First-principles data

monoclinic hafnium dioxide, copper incorporated on the hafnium sublattice, charge -1, spin 1, about C1 symmetry, nucleus: O with 1 Cu at 2.12 Å and 3 Hf at 2.13 to 2.23 Å, 2.12 Å from the atom with the most spin; PBEsol on HSE06 geometries (remark: the ground state is unsure); ¹⁷O isotropic hyperfine coupling constant -20.1 MHz; ¹⁷O anisotropic HFCC A$_{aniso}$ (A∥ = A$_{iso}$ + 2A_aniso) -9.18 MHz; quadrupolar coupling constant χ of oxygen-17 -2.97 MHz; net unpaired spin inside the atomic Voronoi polyhedron 0.113 electrons